Q: What does r²SCAN give for inverse perovskite Sc3InN (remark: without LO-TO splitting)?
A: The ω_max(Γ) is 476 cm^-1.

Task: estimate the PBEsol result for In2Al3As2Sb3 (R3m).
Answer: second-order elastic constant C33 103.0 GPa, second-order elastic constant C44 24.57 GPa, Voigt-Reuss-Hill Poisson ratio ν_VRH 0.280, empirical Vickers hardness estimate 4.235 GPa, polycrystalline longitudinal sound velocity 4.386 km s⁻¹ and isotropic aggregate V_S 2.425 km s⁻¹